DFT results

Calculations on As2 Ca1 Ni1 V1 [I-4m2, tetragonal] (on the lattice of SrVNiAs2) with hybrid DFT (HSE06) yield a net spin moment of 0.23 μB/atom.